Computed values

amorphous form of InGaZnO4, In atom (bonded to 5 O; to 6 O without the defect; 2.32 Å from the defect) at an O vacancy (charge +2; the missing O was bonded to 3 In and 1 Ga; nearest metals Ga at 2.2 Å, In at 2.2 Å, In at 2.3 Å, In at 2.6 Å and Ga at 3.4 Å); r²SCAN (remark: not checked against measurements; a learned potential made the glass; without the cell's charged background, about 0.2 eV higher per unit of positive charge; with the core hole its sign may differ); In 1s XPS binding energy shift (initial-state approximation) referenced to the mean of all In sites in the defect-free film: 0.31 eV; initial-state chemical shift of the In 1s XPS binding energy from the same atom's defect-free value: -0.04 eV